Simulation summary

[HSE] SiCH2Cl2 (Cc): computed min. direct gap = 7.06 eV
[r2SCAN+rVV10] In2SeS (R3m): density = 5.08 g/cc, decomposition energy ΔEd (compound minus competing phases) = 13 meV per atom, cohesive energy (E_coh) = 3.44 eV/atom
[r²SCAN] Na2PtSe2 (Cmc21) (remark: without LO-TO splitting): highest phonon wavenumber at q = 0 (without LO–TO splitting) = 227 cm⁻¹
[HSE] GeIBr (P3m1): computed min. direct gap = 2.84 eV